First-principles data

r2SCAN meta-GGA gives boundary diffusion of Ge in hcp Ru along the (10-12)[1-210] symmetric tilt boundary (remark: this method missed its lab check) an energy change on segregation from the lowest-energy site in bulk Ru (negative if energetically favourable) of -0.83 eV.